harmonic transition-state theory on rev-vdW-DF2 predicts that the decomposition of surface-bound W(CH₃) to surface-bound W(CH₂) and hydrogen adatom on W(110) (remark: this method missed its lab check on barriers) has a log10 of the forward rate coefficient in s⁻¹ at 200 °C of 8.5, a log10 of the forward rate coefficient in s⁻¹ at 300 °C of 9.0, a log10 of the forward rate coefficient in s⁻¹ at 400 °C of 9.4 and a log10 of the site-normalized backward rate constant in s⁻¹ at unit coverages, 300 °C of 5.9.
harmonic transition-state theory on RPBE//rev-vdW-DF2 predicts that the decomposition of surface-bound Al(CH₃)₃Cl to surface-bound Al(CH₃)₃ and chlorine adatom on Mo(111) (remark: no saddle, as the path falls straight to the products) has a log10 of the forward rate coefficient in s⁻¹ at 200 °C of 10.0, a log10 of the forward rate coefficient in s⁻¹ at 300 °C of 10.3, a log10 of the forward rate coefficient in s⁻¹ at 400 °C of 10.6 and a log10 of the site-normalized backward rate constant in s⁻¹ at unit coverages, 300 °C of -2.1.
harmonic transition-state theory on rev-vdW-DF2 gives Ir(CH₂CHCH₂)₃* dissociation into Ir(CH₂CHCH₂)₂* and CH₂CHCH₂* on Ir(111) (remark: this method missed its lab check on barriers; only an estimate, as no saddle converged) a log10 of the forward rate coefficient in s⁻¹ at 200 °C of 11.5, a log10 of the forward rate coefficient in s⁻¹ at 300 °C of 11.7, a log10 of the forward rate coefficient in s⁻¹ at 400 °C of 11.8, a log10 of the site-normalized backward rate constant in s⁻¹ at unit coverages, 300 °C of -15.7 and a log₁₀ of the surface reaction probability per collision from the gas phase at 300 °C of 0.0.
harmonic transition-state theory on r2SCAN+rVV10//rev-vdW-DF2 gives the reaction Pt(cyclo[CCHCHCHCH])* → Pt* + cyclo[CCHCHCHCH]* on Si-terminated PtSi(011) (axes b < a < c) (remark: the same calculation in rev-vdW-DF2 missed its lab check on barriers; the saddle has no imaginary mode on a rigid slab) a log10 of the forward rate coefficient in s⁻¹ at 200 °C of 3.1, a log10 of the forward rate coefficient in s⁻¹ at 300 °C of 4.9, a log10 of the forward rate coefficient in s⁻¹ at 400 °C of 6.1 and a log10 of the site-normalized backward rate constant in s⁻¹ at unit coverages, 300 °C of 9.9.
harmonic transition-state theory on r2SCAN+rVV10//rev-vdW-DF2 gives the reaction CH₂CHCH* + O* → CH₂CCH* + OH* on the Cu(111) surface (remark: the same calculation in rev-vdW-DF2 missed its lab check on barriers) a log10 of the forward rate constant in s⁻¹ at 200 °C, per site at unit coverages of 1.2, a log10 of the forward rate constant in s⁻¹ at 300 °C, per site at unit coverages of 3.4, a log10 of the forward rate constant in s⁻¹ at 400 °C, per site at unit coverages of 4.9 and a log10 of the site-normalized backward rate constant in s⁻¹ at unit coverages, 300 °C of 0.3.
harmonic transition-state theory on r2SCAN+rVV10//rev-vdW-DF2 predicts that the reaction CH₃CH₂C(C)O* + O* → CH₃CHC(C)O* + OH* on the Ru(101̄5) surface (remark: the same calculation in rev-vdW-DF2 missed its lab check on barriers) has a log10 of the forward rate constant in s⁻¹ at 200 °C, per site at unit coverages of -1.7, a log10 of the forward rate constant in s⁻¹ at 300 °C, per site at unit coverages of 0.9, a log10 of the forward rate constant in s⁻¹ at 400 °C, per site at unit coverages of 2.7 and a log10 of the site-normalized backward rate constant in s⁻¹ at unit coverages, 300 °C of 1.0.
harmonic transition-state theory on optB88-vdW//rev-vdW-DF2 predicts that SiH(CH₃)₃* dissociation into SiH(CH₃)₂* and CH₃* on Co(0001) (remark: the same calculation in rev-vdW-DF2 missed its lab check on barriers; it probably has a faster way to split) has a log10 of the forward rate coefficient in s⁻¹ at 200 °C of -3.9, a log10 of the forward rate coefficient in s⁻¹ at 300 °C of -1.3, a log10 of the forward rate coefficient in s⁻¹ at 400 °C of 0.5, a log10 of the site-normalized backward rate constant in s⁻¹ at unit coverages, 300 °C of -7.4 and a log₁₀ of the surface reaction probability per collision from the gas phase at 300 °C of -12.1.
harmonic transition-state theory on optB88-vdW//rev-vdW-DF2 gives the reaction COH* → OH* + C* on Si-terminated Mo5Si3(110) (remark: the same calculation in rev-vdW-DF2 missed its lab check on barriers) a log10 of the forward rate coefficient in s⁻¹ at 200 °C of 0.4, a log10 of the forward rate coefficient in s⁻¹ at 300 °C of 2.5, a log10 of the forward rate coefficient in s⁻¹ at 400 °C of 4.0 and a log10 of the site-normalized backward rate constant in s⁻¹ at unit coverages, 300 °C of 0.0.
harmonic transition-state theory on RPBE//rev-vdW-DF2 gives the HI(a) → H(a) + I(a) step on a tetragonal MoSi₂(112) slab with Si termination and a pre-existing O adlayer of 14.5 atoms per nm² (simulation cell of 1.24 nm² in the surface plane) (remark: the surface itself rearranges; the layer has a lower arrangement that the search missed; may include a further rebuilding of the surface) a log10 of the forward rate coefficient in s⁻¹ at 200 °C of 10.9, a log10 of the forward rate coefficient in s⁻¹ at 300 °C of 11.2 and a log10 of the forward rate coefficient in s⁻¹ at 400 °C of 11.4.
harmonic transition-state theory on rev-vdW-DF2 predicts that the reaction Rh(acac)3* + O* → Rh(acac)2* + CH3C(O)2CHC(CH3)O* on Rh(111) precovered with 5.1 O per nm² (1.57 nm² cell, acac: acetylacetonate) (remark: this method missed its lab check on clean surfaces' barriers; the barrier may be too low, as DFT didn't follow the whole path; DFT didn't follow the whole path; may be too fast, as any rise to the separated fragments isn't counted) has a log10 of the forward rate constant in s⁻¹ at 200 °C, per site at unit coverages of -4.6, a log10 of the forward rate constant in s⁻¹ at 300 °C, per site at unit coverages of -1.4 and a log10 of the forward rate constant in s⁻¹ at 400 °C, per site at unit coverages of 0.9.
harmonic transition-state theory on RPBE//rev-vdW-DF2 gives the reaction Al(N(CH3)2)2(MeCp)* → Al(N(CH3)2)(MeCp)* + N(CH3)2* on Al/Sc-terminated Al3Sc(111) a log10 of the forward rate coefficient in s⁻¹ at 200 °C of 7.6, a log10 of the forward rate coefficient in s⁻¹ at 300 °C of 8.6, a log10 of the forward rate coefficient in s⁻¹ at 400 °C of 9.3, a log10 of the site-normalized backward rate constant in s⁻¹ at unit coverages, 300 °C of 4.1 and a log₁₀ of the surface reaction probability per collision from the gas phase at 300 °C of -12.0.
harmonic transition-state theory on r2SCAN+rVV10//rev-vdW-DF2 predicts that the reaction (EtCp)* → cyclo[C(CHCH3)CHCHCHCH]* + H* on Al/Ni-terminated NiAl(110) (remark: the same calculation in rev-vdW-DF2 missed its lab check on barriers) has a log10 of the forward rate coefficient in s⁻¹ at 200 °C of 5.8, a log10 of the forward rate coefficient in s⁻¹ at 300 °C of 7.0, a log10 of the forward rate coefficient in s⁻¹ at 400 °C of 7.9 and a log10 of the site-normalized backward rate constant in s⁻¹ at unit coverages, 300 °C of 7.5.
harmonic transition-state theory on rev-vdW-DF2 predicts that the surface dissociation step CH₃CH₂CH₂CH* + * → CH₃CH₂CH₂C* + H* on N/Ti-terminated TiN(100) (remark: this method missed its lab check on barriers) has a log10 of the forward rate coefficient in s⁻¹ at 200 °C of 2.5, a log10 of the forward rate coefficient in s⁻¹ at 300 °C of 4.4, a log10 of the forward rate coefficient in s⁻¹ at 400 °C of 5.7 and a log10 of the site-normalized backward rate constant in s⁻¹ at unit coverages, 300 °C of 10.0.
harmonic transition-state theory on optB88-vdW//rev-vdW-DF2 predicts that the elementary step CH₂N* + * → CH₂* + N* on tetragonal WSi₂(112) with Si termination (remark: the same calculation in rev-vdW-DF2 missed its lab check on barriers; the surface itself rearranges) has a log10 of the forward rate coefficient in s⁻¹ at 200 °C of 2.7, a log10 of the forward rate coefficient in s⁻¹ at 300 °C of 4.5, a log10 of the forward rate coefficient in s⁻¹ at 400 °C of 5.8 and a log10 of the site-normalized backward rate constant in s⁻¹ at unit coverages, 300 °C of 0.1.
harmonic transition-state theory on RPBE//rev-vdW-DF2 predicts that the surface dissociation step CH₃CH* + * → CH₂CH* + H* on Co/Si-terminated CoSi₂(110) has a log10 of the forward rate coefficient in s⁻¹ at 200 °C of 7.0, a log10 of the forward rate coefficient in s⁻¹ at 300 °C of 7.9, a log10 of the forward rate coefficient in s⁻¹ at 400 °C of 8.6 and a log10 of the site-normalized backward rate constant in s⁻¹ at unit coverages, 300 °C of 10.6.
harmonic transition-state theory on RPBE//rev-vdW-DF2 predicts that the reaction Mo(NH)(PF3)* → MoN(PF3)* + H* on Mo/N-terminated β-Mo2N(001) (remark: the barrier may be far too high, as the path may not begin at the reactant's lowest pose) has a log10 of the forward rate coefficient in s⁻¹ at 200 °C of 2.2, a log10 of the forward rate coefficient in s⁻¹ at 300 °C of 4.2, a log10 of the forward rate coefficient in s⁻¹ at 400 °C of 5.7 and a log10 of the site-normalized backward rate constant in s⁻¹ at unit coverages, 300 °C of 3.1.